First-principles data

[HSE06 on r2SCAN geometries] amorphous InGaZnO4 (cooled at 270 K/ps), O atom (bonded to 1 In and 2 Ga; 2.20 Å from the defect) at an O vacancy (charge +2; the missing O was bonded to 2 In and 1 Zn; nearest metals Zn at 2.0 Å, In at 2.0 Å, In at 2.6 Å, Ga at 3.1 Å and Ga at 3.2 Å) (remark: such values missed their lab check; a learned potential made the glass): ¹⁷O quadrupole coupling C_Q (eQV_zz/h) = 5.60 MHz